Computed values

| Formula | Case | Functional | Remark | Initial-state In 1s binding-energy shift (relative to its element's mean in the defect-free film) [eV] | Initial-state In 1s binding-energy shift (relative to the same atom without the defect) [eV] |
|---|---|---|---|---|---|
| low-density amorphous InGaZnO4 (5.53 g/cm³) | In atom (bonded to 6 O; 3.34 Å from the defect) at an O vacancy (charge +2; the missing O was bonded to 2 In and 1 Ga; nearest metals In at 2.5 Å, Ga at 3.0 Å, In at 3.0 Å, Zn at 3.1 Å and In at 3.3 Å) | r2SCAN meta-GGA | not checked against measurements; a learned potential made the glass; without the cell's charged background, about 0.2 eV higher per unit of positive charge; with the core hole its sign may differ | -0.26 | -0.18 |